[HSE06 + transition-state theory with r2SCAN prefactors] H interstitial in amorphous InGaZnO4, 168-atom sample no. 1 (remark: a learned potential made the glass; the activation energy is too high, to judge by measurements; the highest saddle's energy is only estimated): E_a(D) of the defect (q = +1, 100–400 °C) = 1.35 eV, log10 D_0 (cm²/s), q = +1, 100–400 °C = -0.1